First-principles data

tetragonal PTO [P4mm], +2.4% axial strain in the [110] direction; LDA; energy relative to the unstrained cell: 5.147 meV/atom; uniaxial stress, positive in tension: 5.821 GPa